Simulation summary

compound	space group	theory	result
Np2Rh2In	P4/mbm	r2SCAN meta-GGA	Np 6d partial density of states at the Fermi level per eV per Np atom 0.42; Np 5f partial density of states at the Fermi level per eV per Np atom 0.73; Rh 4d partial density of states at the Fermi level per eV per Rh atom 0.40; In 5s partial density of states at the Fermi level per eV per In atom 0.051; In 5p partial density of states at the Fermi level per eV per In atom 0.37
Ca2Zn6Sn3	P-62m, hexagonal	r2SCAN meta-GGA	Ca 3d partial density of states at the Fermi level per eV per Ca atom 0.34; Zn 3d partial density of states at the Fermi level per eV per Zn atom 0.006; Sn 5s partial density of states at the Fermi level per eV per Sn atom 0.009; Sn 5p partial density of states at the Fermi level per eV per Sn atom 0.22
Y3SiO	Pnma	r2SCAN meta-GGA	Y 4d partial density of states at the Fermi level per eV per Y atom 0.40; Si 3p partial density of states at the Fermi level per eV per Si atom 0.10; O 2p partial density of states at the Fermi level per eV per O atom 0.028
V5W2Mo	I4/mmm	r2SCAN meta-GGA	V 3d partial density of states at the Fermi level per eV per V atom 1.11; W 5d partial density of states at the Fermi level per eV per W atom 0.65; Mo 4d partial density of states at the Fermi level per eV per Mo atom 0.50